DFT results

compound & symmetry & case & functional & remark & electron effective mass [m_0] & measured \\
\hline
orthorhombic PZT 50/50 & Pmm2, No. 25 & under biaxial strain of -2.25% in the (100) plane, other dimensions fixed & DFT (LDA) & - & 0.29 & - \\
orthorhombic zinc metasilicate & Ibam, No. 72 & ε_[010] = -1%, uniaxial & DFT-PBEsol & - & 0.46 & - \\
orthorhombic titanium orthosilicate & Pmma, No. 51 & +0.75% biaxial strain parallel to (001) & vdW-DF-cx & doubtful & 1.29 & - \\
CaPb2Sn3O9 & P4mm & - & DFT-PBEsol & - & 0.25 & - \\
Ga2ScAlO6 & P1 & +1% biaxial strain in the (100) plane & DFT (r2SCAN) & - & 0.37 & - \\
fluorite-type tin dioxide & - & at the lattice parameters of ZrO2 & DFT-PBEsol & - & 0.12 & unstrained SnO2 (P42/mnm): electron mass 0.3 m_e (density-of-states) \\
monoclinic Ge3N8Si3 & Pm, No. 6 & +1.5% biaxial strain parallel to (001) & DFT-PBEsol & - & 0.35 & - \\
Zn4GeSiO8 & P3m1 & - & DFT (LDA) & - & 0.29 & - \\
hexagonal C2HfSi & P6_3mc, No. 186 & - & DFT-PBEsol & - & 0.48 & - \\
orthorhombic Ga4S2SeTe & Ama2, No. 40 & - & mBJ & - & 0.50 & - \\
rhombohedral MgO3Pb & R3c, No. 161 & - & r2SCAN+rVV10 & - & 0.29 & - \\
corundum-type In2O3 & R-3c & +1.5% uniaxial strain along [0001] & DFT-PBE & - & 0.15 & unstrained In2O3 (cubic, Ia-3): electron mass 0.3 m_e \\
Rb2CsScF6 & I4/m & - & DFT (LDA) & - & 0.48 & - \\
orthorhombic AlInN3Sc & Imm2, No. 44 & - & DFT-PBEsol & - & 0.52 & - \\
GaIn3S4 & - & freestanding sheet, under an in-plane biaxial strain of +1% & DFT-PBEsol & - & 0.23 & - \\
monoclinic Cd4MgO8Zn3 & Pm, No. 6 & - & DFT (r2SCAN) & - & 0.15 & - \\